DFT results

Within MACE-MPA-0 (machine-learned potential), a (10-10) slab of wurtzite tin monocarbide (H-terminated 15.4 Å slab) is found to have an E_surf with the bulk solid and H2 molecules as reference states of -0.556 J m⁻².
Within DFT-LDA, the (001) surface of W2MoSi6 (Immm) (14.5 Å film) is found to have a work function Φ of 4.94 eV.